{"formula": "Ru/o-HfO2/Ru stack in short circuit ((111)-oriented Pca2_1 film, (0001)-oriented metal)", "case": "6 cation planes thick, hcp Ru strained to fit the film, abrupt single-domain model, polarization counted from cubic fluorite, with 1/2 H added for each outermost cation at its top interface, polarized away from the top interface, planes counted from the interface that the polarization points away from", "xc": "r²SCAN+rVV10", "remark": "not checked against measurements", "average atoms-in-molecules (AIM) charge per cation in cation layer 1 [e]": 2.60, "average atoms-in-molecules (AIM) charge per cation in cation layer 2 [e]": 2.66, "average atoms-in-molecules (AIM) charge per cation in cation layer 3 [e]": 2.66, "average atoms-in-molecules (AIM) charge per cation in cation layer 4 [e]": 2.66, "average atoms-in-molecules (AIM) charge per cation in cation layer 5 [e]": 2.66, "average atoms-in-molecules (AIM) charge per cation in cation layer 6 [e]": 2.52}
{"formula": "V_O–H complex near the a-Al2O3/a-InGaZnO4 interface", "case": "6.6 Å into the amorphous InGaZnO4 from interface 2", "xc": "hybrid DFT (HSE06)", "remark": "one site in one model; a lower structure may be missing; the passivant doesn't stay bonded at the defect; includes a wider rearrangement of the stack; its depth differs with its charge; not checked against measurements", "binding energy of H relative to a free H atom (positive if bound), charge state +2 before and after binding [eV]": 1.97}
{"formula": "RhAl", "sg": "Pm-3m", "case": "in tension along [110], other stresses relaxed", "xc": "DFT (r2SCAN)", "remark": "past the first instability in r2SCAN", "strain perpendicular to both the pulling direction and [001] at 10% axial extension [%]": -2.1, "strain perpendicular to both the pulling direction and [001] at 12.5% axial extension [%]": -2.6, "strain perpendicular to both the pulling direction and [001] at 15% axial extension [%]": -3.0, "strain perpendicular to both the pulling direction and [001] at 17.5% axial extension [%]": -3.5, "strain perpendicular to both the pulling direction and [001] at 20% axial extension [%]": -4.0, "strain perpendicular to both the pulling direction and [001] at 22.5% axial extension [%]": -4.5}
{"formula": "bcc Mo Σ13(431)[-111] symmetric tilt GB with Mn solute", "case": "substituting for Mo, 3.95 solute atoms per nm²", "xc": "LDA + Landauer transport", "remark": "the same calculation in r2SCAN missed its lab check on pure metals' clean boundaries; what a magnetic solute adds depends strongly on the functional; the functionals differ on the solute's moment; may not be converged", "excess specific resistance relative to the clean boundary [fΩ m²]": 0.049, "specific resistance (resistance × area) [fΩ m²]": 0.806, "mean electron reflectance [%]": 50.0, "areal Landauer conductance [×10¹⁵ S/m²]": 0.6201}
{"formula": "Ga/La co-substituted AlN in the layered hexagonal phase, kept flat, with cation-site fractions of 16.7% and 16.7%, respectively", "case": "stress-free, one quasi-random Al32Ga8La8N48 cell", "xc": "DFT (LDA)", "remark": "not checked against measurements", "energy relative to the wurtzite-type (B4) structure [meV per formula unit]": 300.8}
{"formula": "bare iridium (111) substrate", "case": "band of the Ir-H stretch of IrH bonded to 9 Ir and Si (one mode per cell) at the reacting site after the step SiH3* → SiH2* + H* (earlier: SiH4 dissociates at its bond to H), 1.0 nm² cell", "xc": "DFT (PBEsol)", "remark": "not checked against measurements; one H had left the Si atom beforehand, which the equation doesn't show; the product may have lower forms", "IR intensity per cell with the field normal to the surface [km/mol]": 0.3}
{"formula": "monoclinic HfO2", "sg": "P21/c", "case": "Al_Hf-Ti_Hf pair, charge 0, spin 1/2, about C1 symmetry, nucleus: Hf with 7 O at 2.02 to 2.26 Å, 2.26 Å from the atom with the most spin", "xc": "hybrid DFT (HSE06)", "remark": "a lower, rearranged state exists; the isotropic part lacks core polarization", "isotropic component of the ¹⁷⁷Hf hyperfine tensor [MHz]": -16.8, "¹⁷⁷Hf anisotropic hyperfine parameter b (A∥ = a + 2b) [MHz]": -0.86}
{"formula": "O vacancy with added OH near the interface of SiO2 on Si0.75Ge0.25(001) strained to Si", "case": "0.3 Å into the Si0.75Ge0.25 from interface 1", "xc": "DFT (r2SCAN)", "remark": "one site in one model; one charge is only metastable; a lower structure may be missing; the same calculation in HSE06 missed its lab check", "(+1/-1) charge transition level above the VBM of Si0.75Ge0.25 [eV]": 0.81}
{"formula": "thermal ALD of MoSi2 on Mo/Si-terminated tetragonal MoSi2(110) from Mo((CH3)3CN)2(N(CH3)2)2, then SiH4, then H2", "case": "doses: 10 Pa for 2 s then 100 Pa for 10 s then 100 Pa for 10 s, with 5 s purges", "xc": "a mean-field microkinetic model on optB88-vdW//rev-vdW-DF2 (worse than guessing on published processes)", "remark": "this model missed its lab check; growth from the precursor alone may be false; the model has no sink for the precursor's carbon, so any that stays limits growth; saturation is unsure, as dense layers rebuild the surface; no growth of MoSi2, with solid Si3N4 favoured; that may be false, as this functional puts deposition too far uphill", "net number of Mo atoms deposited per unit area per cycle at 100 °C [atoms/nm²]": 0.00, "net number of Si atoms deposited per unit area per cycle at 100 °C [atoms/nm²]": 0.0075, "net number of Mo atoms deposited per unit area per cycle at 200 °C [atoms/nm²]": 0.00, "net number of Si atoms deposited per unit area per cycle at 200 °C [atoms/nm²]": 0.00}
{"formula": "gas-phase proton-transfer reaction VCl4 + N2H4 → V(NH2NH)Cl3 + HCl", "xc": "ωB97X-D3(BJ)", "V–Cl interatomic distance for the bond that reacts in the first reactant [Å]": 2.12, "MBO of the reacting V–Cl bond in reactant 1": 1.20, "net charge on the V atom in reactant 1 by Hirshfeld partitioning [e]": 0.34, "r(H-N) for the reacting bond of reactant 2 [Å]": 1.02, "Mayer bond order of the reacting H-N bond in the second reactant": 0.99}
{"formula": "4H-SiC", "sg": "P63mc", "case": "Cl on C's site next to Si on C's site, 4H polytype, charge +2, Cs symmetry, local vibrational mode: the highest of 2, in a phonon gap", "xc": "HSE06 at r²SCAN's lattice", "remark": "its lab check passed, but had no case like this", "harmonic frequency ω [cm⁻¹]": 698}
{"formula": "β-Si3N4", "case": "C_Si-Ti_Si pair, charge -1, spin 1/2, about Cs symmetry, nucleus: Si with 4 N at 1.68 to 1.76 Å, 3.01 Å from the atom with the most spin, mean of 2 alike", "xc": "DD-PBE0 on HSE06 geometries", "remark": "the isotropic part lacks core polarization", "isotropic part of the ²⁹Si hyperfine tensor [MHz]": -8.88, "axial spin-dipolar term b of the ²⁹Si A-tensor (A∥ = a_iso + 2b) [MHz]": 0.42}
{"formula": "C", "sg": "Fd-3m", "case": "Hg on C's site, charge -1, spin 1/2, about C3v symmetry, nucleus: Hg with 4 C at 1.92 to 1.96 Å, part of the defect, 1.96 Å from the atom with the most spin", "xc": "hybrid DFT (HSE06)", "remark": "the isotropic part lacks core polarization", "smallest principal ¹⁹⁹Hg hyperfine interaction constant by absolute value [MHz]": -50.8, "intermediate-magnitude principal value of the ¹⁹⁹Hg hyperfine tensor [MHz]": -1098, "principal ¹⁹⁹Hg hyperfine coupling largest in magnitude [MHz]": -1098}
{"formula": "otherwise clean Si(001)-2×1, strained by +1.5% in its plane", "case": "reaction SiH2Cl* → SiH2* + Cl* (decomposition of an adsorbed fragment; the group's Cl moves to a surface Si atom that is three or more bonds from its site, and its Si atom bonds to a surface Si atom that is two bonds from its site) at the two atoms of one dimer (Si-SiH2Cl and Si-Cl), 2.44 nm² cell", "xc": "transition-state theory on RPBE//r²SCAN+rVV10", "remark": "r2SCAN+rVV10 missed its lab check on barriers; a state with two lone dangling bonds may have a lower, spin-polarized form; the reference surface relaxed to a lower form", "log10 of k in 1/s for the activated step at a temperature of 400 °C": 6.3, "log10 of k in 1/s for the activated step at a temperature of 600 °C": 7.6, "log10 of k in 1/s for the activated step at a temperature of 800 °C": 8.4, "log10 of k in 1/s for the activated step at a temperature of 1000 °C": 9.0}
{"formula": "S substituting for Si near the interface between Si4O5N2 and Si(001)", "case": "2.9 Å into the Si from interface 1", "xc": "HISS", "remark": "one site in one model; the same calculation in HSE06 missed its lab check", "trap energy E_T − E_V for the +2/+1 transition, referenced to the Si valence band [eV]": 0.38, "trap energy E_T − E_V for the +1/0 transition, referenced to the Si valence band [eV]": 1.17}
{"formula": "bond scission in SiH2I2* giving SiHI2* + H* on Si-terminated tetragonal WSi2(112) after adsorption of an additional 14.5 Si atoms nm⁻²", "case": "1.24 nm² cell", "xc": "RPBE//rev-vdW-DF2", "remark": "the surface itself rearranges; the layer rearranges into a lower form than its reference; an adsorbed state may be short-lived; the search may have missed a lower arrangement of the layer; the reactant is unbound in this method, so this means little", "activation energy (E_a) relative to the adsorbed reactant state [eV]": 0.48}
{"formula": "ordered Hf0.5Zr0.5O2", "sg": "Pc", "case": "Si_Hf-V_O pair, polar orthorhombic phase, Hf and Zr in alternate (001) planes, charge -1, spin 1/2, on the O site with 2 Hf and 1 Zr at a mean 2.11 Å, about C1 symmetry, nucleus: Zr with 7 O at 2.09 to 2.29 Å, 3.12 Å from the atom with the most spin", "xc": "PBEsol on HSE06 geometries", "⁹¹Zr nuclear quadrupole coupling constant (NQCC) [MHz]": 18.6, "Voronoi spin population of the atom [electrons]": 0.103}
{"formula": "hydroxylated α-phase Al2O3(0001) at 15.3 bridging OH per nm²", "case": "reaction O-H* + (O)2Ta(NtBu)(NEt2)* → (O)3Ta(NtBu)* + HNEt2 (later ligand exchange; following O-H* + Ta(NtBu)(NEt2)3 → O-Ta(NtBu)(NEt2)2* + HNEt2 and then O-H* + O-Ta(NtBu)(NEt2)2* → (O)2Ta(NtBu)(NEt2)* + HNEt2; the grafted Ta is bonded to two O and one OH of the surface), 1.37 nm² cell", "xc": "HSE06-D3(BJ)//r²SCAN+rVV10", "position of the reacted slab's lowest empty electronic state relative to E_vac after release of any product gas [eV]": -1.09}
{"formula": "gallium zinc oxide (amorphous, 5 Ga per 1 Zn)", "case": "Ga atom (bonded to 4 O; 3.45 Å from the defect) at an O vacancy holding two H (charge +2; as one H on metal and a hydroxyl; the missing O was bonded to 3 Ga; nearest metals Ga at 1.8 Å, Ga at 1.8 Å, Ga at 2.5 Å, Ga at 3.3 Å and Ga at 3.4 Å)", "xc": "DFT (r2SCAN)", "remark": "such values missed their lab check; a learned potential made the glass", "⁷¹Ga quadrupole coupling C_Q (eQV_zz/h) [MHz]": -12.2, "asymmetry parameter η of the electric field gradient tensor": 0.54}
{"formula": "RuAl", "sg": "Pm-3m", "case": "random distribution of W on the Al sublattice, 6.1 per 100 lattice sites, or 12% of the Al sites", "xc": "DFT (PBEsol)", "crystallographic density D_x [g/cm3]": 9.14, "relative volume difference from the pristine crystal with the same number of sites (uncertain by 0.5 percentage points or more) [%]": 1.4}
{"formula": "HfSiO4", "sg": "I41/amd", "case": "Sb on Hf's site, charge -2, spin 1/2, about D2d symmetry, nucleus: Sb with 4 O at 2.25 Å, part of the defect and with the most spin", "xc": "r²SCAN on HSE06 geometries", "remark": "this charge is never the stable one", "electric quadrupole coupling eQV_zz/h of the antimony-121 nucleus [MHz]": 1017, "Voronoi spin population of the atom [electrons]": 0.453}
{"formula": "heavily sulfur-doped BAs (F-43m, 1.1×10²¹ dopant atoms/cm³ on 3.12% of the arsenic sites)", "case": "periodic array of neutral dopants, at the undoped r2SCAN lattice, no spin-orbit coupling", "xc": "LAK on r²SCAN geometries", "remark": "the same calculation in HSE06 missed its lab check", "rigid-band electron optical effective mass of the undoped host at equal carrier density [m_e]": 0.376, "unscreened ħω_p (undoped host, rigid bands, same electron concentration) [eV]": 2.04}
{"formula": "ruthenium(0001) carrying a quarter monolayer of oxygen in hcp hollows, (2×2)", "case": "band of the umbrella of CH3 bonded to N (mixed with the antisymmetric deformation of CH3 bonded to N; 7 modes per cell) at the reacting site after the step Hf(NMe2)4 → Hf(NMe2)3* + NMe2*, 1.0 nm² cell", "xc": "rev-vdW-DF2", "remark": "not checked against measurements; the product may have lower forms", "IR intensity per cell with the field normal to the surface [km/mol]": 0.9}
{"formula": "hydroxylated bixbyite Y2O3(111) surface with 3.1 bridging OH groups per nm²", "case": "Cl atom (bonded to 3 Y of the surface) of reacted HfCl4 (split into Cl3Hf (on O and Y) and Cl (on Y)), coverage 0.52 per nm²", "xc": "PBEsol ΔSCF on r²SCAN+rVV10 geometries", "remark": "not checked against measurements; other products may be lower", "ΔBE(Cl 2p3/2) vs. Cl bonded to Hf in HfCl4(g) [eV]": -4.04}
{"formula": "a single Al adatom on bare anatase TiO2(101)", "xc": "HSE06//r²SCAN+rVV10", "remark": "the same calculation in r2SCAN+rVV10 missed its lab check on barriers; the adatom is metastable, as it's lower once it enters or rearranges the surface; it lies within the top layers, so is no ordinary adatom; the program warned about an electronic state", "hopping diffusion barrier E_hop along the lowest-barrier direction [eV]": 0.939, "adatom migration barrier for hopping in the second most favourable direction [eV]": 1.682}
{"formula": "rhombohedral LaAlO3", "case": "Bi_La defect", "xc": "DD-RSH-CAM", "remark": "spin-orbit coupling matters here, and is left out; r2SCAN misplaces the host's 4f levels; a less sure level; a charge may not be stable; the host's gap may be too wide", "acceptor ionization energy (0/−1) [eV]": 5.68, "(0/−1) thermodynamic transition level below the conduction band edge [eV]": 0.73, "(−1/−2) thermodynamic transition level above the valence band edge [eV]": 5.85, "(−1/−2) thermodynamic transition level below the conduction band edge [eV]": 0.57}
{"formula": "OH-terminated α-cristobalite SiO2(101) with 4.9 single Si-OH groups per nm²", "case": "band of the Si-O stretch of O bonded to Hf and Si (mixed with the Hf-O stretch of O bonded to Hf and Si; one mode per cell) at the reacting site after the step O-Hf(C5H5)(NMe2)(OH)* + H2O → O-Hf(C5H5)(OH)2* + HNMe2 (earlier: HfCp(NMe2)3 binds at O-H and loses NMe2 as HNMe2, then H2O replaces the grafted group's NMe2 with OH, releasing HNMe2), 1.6 nm² cell", "xc": "DFT (PBEsol)", "remark": "not checked against measurements; the product may have lower forms", "IR intensity per cell with the field normal to the surface [km/mol]": 320}
{"formula": "single chlorine atom adsorbed on a suspended GaTe monolayer", "xc": "hybrid DFT (HSE06)", "remark": "such sites, shapes and spins missed their lab check", "out-of-plane height of Cl above the monolayer's outer atomic plane in the 0 charge state [Å]": 2.72, "Bader charge of the Cl atom in charge state 0 [e]": -0.63, "net spin magnetic moment (q = -1) [μB]": 0.0, "nearest-neighbor distance of the Cl atom (to Te) in the -1 charge state [Å]": 3.14, "out-of-plane height of Cl above the monolayer's outer atomic plane in the -1 charge state [Å]": 2.13, "Bader charge of the Cl atom in charge state -1 [e]": -0.75}
{"formula": "GeO2 (amorphous)", "case": "reaction Ge-O + HBr → Ge-Br + H-O of one molecule with one Ge-O bond, lowest found in a search over such bonds", "xc": "PBE0-D3(BJ) on r²SCAN+rVV10 geometries", "remark": "barely checked against measurements; a learned potential made the glass; probably about 0.2 eV too low, to judge by coupled cluster on molecules; the attacked bond doesn't fully break; a higher saddle may lie on the way", "relative TS energy ΔE_TS (w.r.t. the gas-phase reactant and guest-free glass) [eV]": 0.05}
{"formula": "a-In–Ga–Zn–O with cation ratio In:Ga:Zn = 3:1:2", "case": "In atom (bonded to 4 O; to 5 O without the defect; 2.27 Å from the defect) at an O vacancy (charge 0; the missing O was bonded to 3 In; nearest metals In at 1.9 Å, In at 1.9 Å, In at 2.3 Å, Zn at 3.5 Å and Zn at 3.5 Å)", "xc": "LAK on r²SCAN geometries", "remark": "such values missed their lab check, which had only other elements; a learned potential made the glass", "nuclear quadrupole interaction constant C_Q(¹¹⁵In) [MHz]": -164}
{"formula": "gas-phase protonolysis TS for MoBr4 + (CH3)3CNH2 → Mo((CH3)3CNH)Br3 + HBr", "case": "triplet path", "xc": "ωB97X-D3(BJ)", "length of the forming H–Br bond [Å]": 1.55, "Mayer bond order of the incipient H···Br bond": 0.74}
{"formula": "the reaction AlH(N(CH3)2)2* → Al(N(CH3)2)2* + H* on Al/Cu-terminated θ-CuAl2(101)", "xc": "harmonic transition-state theory on r²SCAN+rVV10//rev-vdW-DF2", "remark": "the same calculation in rev-vdW-DF2 missed its lab check on barriers", "log10(k_f/s⁻¹) at 200 °C": 9.9, "log10(k_f/s⁻¹) at 300 °C": 10.7, "log10(k_f/s⁻¹) at 400 °C": 11.3, "log10 k_b (s⁻¹ per site, unit coverages) at 300 °C": 10.9, "log10 of the reactive sticking coefficient at 300 °C": 0.0}